Simulation summary

formula	space group	case	theory	remark	surface energy per unit area [J m-2]
Mo2RuB2	Pnnm	(031) surface	r2SCAN	-	2.84
β-MoSi2	P6222	(10-11) surface	r2SCAN	-	2.15
Ti2ReIn	#225	(100) slab	r2SCAN	-	2.17
Nb7Co6	#166	(01-12) slab	r2SCAN	-	2.73
GdNiGa3Ge	#107	(101) slab	r2SCAN	-	1.04
γ''-NbNi3	I4/mmm	(111) surface, no spin	r2SCAN	-	2.67
Zr6FeAl2	#189	(10-10) slab	r2SCAN+rVV10	-	1.95
Fe4CoAl2	R3m	(0001) surface	r2SCAN	-	2.31
cerium tetraboride	#127	(211) slab	PBEsol	-	2.34
Y2Si3O3N4	#4	(10-1) slab	r2SCAN	-	1.94
Mg2Sn3O8	#186	(10-12) slab	r2SCAN	may be polar	1.35
Zr2GeN	P63/mmc	(10-11) surface	r2SCAN	-	1.51
La4Bi2Te	#122	(103) slab	r2SCAN	-	0.75
TaCo3	#166	(02-21) slab	r2SCAN	-	2.67
Pb5Bi4	#12	(22-1) slab	r2SCAN+rVV10	-	0.45
CaGaP	Pnma	(101) surface	r2SCAN+rVV10	-	0.94
Ba5Ag2Au2	#64	(310) slab	r2SCAN	-	0.45
Ba4As3	#220	(310) slab	r2SCAN	-	0.45
Zr3ZnO	#63	(130) slab	LDA	-	1.79
Mg4Te3Se	#121	(103) slab	r2SCAN+rVV10	-	0.61
Tb4CuS3	#166	(01-18) slab	r2SCAN	-	0.82
Pd3Pt2	I4/mmm	(001) surface	r2SCAN	-	1.76
SnGeTe2	Pm	(001) surface	r2SCAN+rVV10	-	0.35
Na7Sr8Mn8TlH48	Imm2	(1-10) surface	r2SCAN	may be polar	0.40
Zn2GeSiAs4	I-4	(100) surface	r2SCAN+rVV10	-	0.99
Zr2AuBe2	#127	(211) slab	r2SCAN	-	2.06
Ag2ZnGeTe4	I-42m	(110) surface	r2SCAN	-	0.32
Ca23CrSn4O32	P2/m	(100) surface	r2SCAN	-	0.77
MgFeGaO4	#91	(112) slab	r2SCAN+U	-	1.69
BaAu3Bi3	P63/m	(10-10) surface	r2SCAN	-	0.40
AlTa11N12	#155	(10-11) slab	r2SCAN	-	2.83
Ta2MnFe3	#194	(0001) slab	r2SCAN	-	2.76